Calculated properties

Formula, Case, Theory, Remark, Result
O site occupied by C in a stack of amorphous HfO2 between two TaN(001) contacts, "interface 1, 2.1 Å from the electrode's outermost plane, site bonded to 3 Hf and 1 Ta, 8.0×10¹³ /cm²", LAK, one site in one model, number of Bader electrons that the electrode gains from the defect 0.02; Bader charge of the C atom -1.97 e
Al on Hf's site in a stack of monoclinic HfO2(010) between Pt(111) electrodes, "3.1 Å from the electrode's outer plane at interface 1, in the monoclinic HfO2, at a site bonded to 7 O, 9.4×10¹³ per cm²", DFT (PBEsol), one site in one model; the defect moves or rebonds away from this site, number of Bader electrons that the electrode gains from the defect -0.44; Bader charge of the Al atom 2.53 e
substitutional La on the Hf site in the W(001)/orthorhombic Hf0.5Zr0.5O2/W(001) stack, "distance 2.4 Å to the electrode's outermost atomic plane, interface 1, bonds to 6 O, 7.5×10¹³ cm⁻²", DFT (PBEsol), one site in one model; includes another atom's leaving its site, number of Bader electrons that the electrode gains from the defect -0.07; Bader charge of the La atom 1.83 e
an O vacancy in a stack of monoclinic HfO2(010) between W(110) electrodes, "4.4 Å from the electrode's outer plane at interface 2, in the monoclinic HfO2, at a site bonded to 3 Hf, 9.4×10¹³ per cm²", LAK, one site in one model; only metastable here, number of Bader electrons that the electrode gains from the defect 0.24
O vacancy in a stack of amorphous HfO2 sandwiched between Ti3AlC(001) electrodes, "3.8 angstrom from the electrode's outer atomic plane at interface no. 1, inside non-crystalline HfO2, bonding partners 4 Hf, 7.2×10¹³ per square centimetre", r2SCAN meta-GGA, one site in one model, "number of Bader electrons that the electrode gains from the defect 0.01; shortest distance across the vacancy, Hf-Hf 3.20 Å"
O_i in the Mo(110)/a-Al2O3/Mo(110) stack with 6.2 excess O per nm², "interface 1, 1.4 Å from the electrode's surface plane, 8.9×10¹³ /cm²", LAK, one site in one model; the defect moves or rebonds away from this site, number of Bader electrons that the electrode gains from the defect -1.03; Bader charge of the O atom -1.39 e
F_O in the Ru(0001)/a-HfO2/Ru(0001) stack, "3.0 Å from the electrode's outer plane at interface 1, in the amorphous HfO2, at a site bonded to 3 Hf + 1 Ru, 10.5×10¹³ per cm²", HSE06 hybrid DFT, one site in one model; the defect moves or rebonds away from this site; includes another atom's leaving its site; run without spin, number of Bader electrons that the electrode gains from the defect 0.35; Bader charge of the F atom -0.82 e
Al site occupied by Si in a stack of amorphous Al2O3 between two TiN(001) contacts, "distance 3.0 Å to the electrode's outermost atomic plane, interface 1, bonds to 4 O, 8.6×10¹³ cm⁻²", DFT (PBEsol), one site in one model, number of Bader electrons that the electrode gains from the defect -0.66; Bader charge of the Si atom 1.80 e
Al on Zr's site in a stack of monoclinic ZrO2(010) between TiN(001) electrodes with 5.5 more O per nm², "interface #1, 3.4 Å from the electrode's outermost atomic layer, in the monoclinic phase of ZrO2, CN = 7 (O), 9.2×10¹³/cm²", HSE06 hybrid DFT, one site in one model; the defect moves or rebonds away from this site, number of Bader electrons that the electrode gains from the defect -0.37; Bader charge of the Al atom 2.58 e
O interstitial in a TaN(001)/amorphous Al2O3/TaN(001) stack with 4.8 additional O per nm², "interface 1, 1.7 Å from the electrode's surface plane, 8.0×10¹³ /cm²", LAK, one site in one model, number of Bader electrons that the electrode gains from the defect -1.05; Bader charge of the O atom -1.37 e
substitutional Al on the Hf site in the TiN(111)/orthorhombic Hf0.5Zr0.5O2/TiN(111) stack with 5.6 extra O atoms per nm², "defect density 6.3×10¹³ cm⁻², site with O coordination number 7 in orthorhombic-phase Hf0.5Zr0.5O2, 7.8 Å from the outer plane of the electrode at interface 1", LAK, one site in one model, number of Bader electrons that the electrode gains from the defect -0.37; Bader charge of the Al atom 2.60 e
interstitial H in a stack of amorphous HfO2 between TiN(001) electrodes with 5.2 more O per nm², "2.4 Å from the electrode's outer plane at interface 1, 8.6×10¹³ per cm²", LAK, one site in one model, number of Bader electrons that the electrode gains from the defect 0.32; Bader charge of the H atom 0.58 e
interstitial Cl in a stack of amorphous SiO2 between Ru(0001) electrodes with 1.1 more O per nm², "interface 1, 1.9 Å from the electrode's surface plane, 10.5×10¹³ /cm²", HSE06 hybrid DFT, one site in one model; run without spin, number of Bader electrons that the electrode gains from the defect -0.47; Bader charge of the Cl atom -0.46 e
an O vacancy in a stack of amorphous HfO2 and amorphous SiO2 between TiN(001) electrodes with 1.7 more O per nm², "2.1 Å from the electrode's outer plane at interface 1 (with the amorphous HfO2), at a site bonded to 2 Hf + 1 Ti, 8.6×10¹³ per cm²", HSE06 hybrid DFT, one site in one model; the defect moves or rebonds away from this site, number of Bader electrons that the electrode gains from the defect 1.22
interstitial F in a stack of amorphous Al2O3 between W(110) electrodes with 6.2 more O per nm², "interface 1, 1.8 Å from the electrode's surface plane, 8.8×10¹³ /cm²", HSE06 hybrid DFT, one site in one model, number of Bader electrons that the electrode gains from the defect -0.61; Bader charge of the F atom -0.83 e
an O vacancy in a stack of amorphous SiO2 between W(110) electrodes with 1.8 more O per nm², "3.8 Å from the electrode's outer plane at interface 2, in the amorphous SiO2, at a site bonded to 2 Si, 8.8×10¹³ per cm²", r2SCAN meta-GGA, one site in one model, "number of Bader electrons that the electrode gains from the defect 0.03; shortest distance across the vacancy, Si-Si 2.51 Å"
La on Si's site in a stack of amorphous SiO2 between Mo(110) electrodes with 1.8 more O per nm², "7.2 Å from the electrode's outer plane at interface 1, in the amorphous SiO2, at a site bonded to 4 O, 8.9×10¹³ per cm²", HSE06 hybrid DFT, one site in one model, "number of Bader electrons that the electrode gains from the defect 0.01; length of the La atom's shortest bond, to O 2.14 Å; Bader charge of the La atom 2.27 e"
interstitial N in a stack of monoclinic HfO2(010) between Mo(110) electrodes, "1.4 Å from the electrode's outer plane at interface 1, 9.4×10¹³ per cm²", LAK, one site in one model, number of Bader electrons that the electrode gains from the defect -1.30; Bader charge of the N atom -1.71 e
Si_Al in the Ru(0001)/a-Al2O3/Ru(0001) stack, "interface 1, 2.4 Å from the electrode's outermost plane, site bonded to 3 O and 2 Ru, 10.5×10¹³ /cm²", r2SCAN meta-GGA, one site in one model, "number of Bader electrons that the electrode gains from the defect -0.24; length of the Si atom's shortest bond, to O 1.68 Å; Bader charge of the Si atom 2.12 e"
V_O in Pt(111)/a-SiO2/Pt(111), "3.8 angstrom from the electrode's outer atomic plane at interface no. 1, inside non-crystalline SiO2, bonding partners 2 Si, 9.9×10¹³ per square centimetre", LAK, one site in one model; run without spin, number of Bader electrons that the electrode gains from the defect -0.01
an O vacancy in a stack of amorphous Ta2O5 between TiN(001) electrodes, "7.4 Å from the electrode's outer plane at interface 1, in the amorphous Ta2O5, at a site bonded to 2 Ta, 8.6×10¹³ per cm²", LAK, one site in one model, number of Bader electrons that the electrode gains from the defect 0.01